bare TiN(100) surface, surface Ti atom (bonded to 5 N, and to C of the adsorbate; 0.1 Å above the adsorbate-free surface's top heavy atom) beside the adsorbed product of the step AlEt3 → AlEt2* + Et*, coverage 0.86 per nm² / PBEsol ΔSCF on r2SCAN+rVV10 geometries (remark: its lab check passed, but had no case like this; the product may have lower forms) / Ti 2p3/2 CLS relative to the substrate component: 0.21 eV
anatase TiO2(101) fluorinated to 5.2 terminal and 5.2 bridging F per nm², surface Ti atom (bonded to 2 F and 4 O, and to O of the adsorbate; 1.5 Å below the adsorbate-free surface's top heavy atom) beside intact adsorbed MeOH, coverage 0.86 per nm² / HSE06 ΔSCF on r2SCAN+rVV10 geometries (remark: its lab check passed, but had no case like this; less sure for a transition metal in a compound) / Ti 2p3/2 CLS relative to the substrate component: 0.71 eV
bare W(110), Ti atom (bonded to 4 Cl, and to 4 W of the surface) of intact adsorbed TiCl4, coverage 0.88 per nm² / r2SCAN ΔSCF on r2SCAN+rVV10 geometries (remark: not checked against measurements; at best metastable, as a reacted form is lower; less sure for a transition metal in a compound) / XPS chemical shift of Ti 2p3/2 vs. Ti bonded to 4 Cl in TiCl4(g) (adsorbate-free surface work function added): -5.61 eV / titanium 2p3/2 chemical shift (initial-state part, relative to titanium bonded to 4 Cl in TiCl4 vapour, after adding the work function of the surface without adsorbates): -1.95 eV / final-state (FS) term of the Ti 2p3/2 CLS (ref. Ti bound to 4 Cl in TiCl4 gas, adsorbate-free surface WF added): -3.66 eV
bare TiSi2 (001) substrate (C54 phase), surface Ti atom (bonded to 7 Si, and to N of the adsorbate; 0.1 Å above the adsorbate-free surface's top heavy atom) beside reacted Ti(NEtMe)4 (split into C9H24N3Ti (on Si and Ti) and C3H8N (on Ti)), coverage 0.64 per nm² / PBEsol ΔSCF on r2SCAN+rVV10 geometries (remark: its lab check passed, but had no case like this; the thin slab distorts; the surface is metastable, as it has a lower form; other products may be lower) / Ti 2p3/2 CLS relative to the substrate component: 0.54 eV
amorphous HfO2 with 6.7 OH per nm², Ti atom (bonded to 4 I, and to 2 O of the surface) of intact adsorbed TiI4, coverage 0.84 per nm² / r2SCAN ΔSCF on r2SCAN+rVV10 geometries (remark: not checked against measurements; one small patch, and a learned potential made the glass; less sure, as electrons probably drifted into a level that the hole pulls down; less sure for a transition metal in a compound) / core-level Ti 2p3/2 binding-energy shift (relative to Ti bonded to 4 I in gaseous titanium tetraiodide): -1.35 eV / final-state (screening) part of the Ti 2p3/2 shift (relative to Ti bonded to 4 I in gaseous titanium tetraiodide): -1.02 eV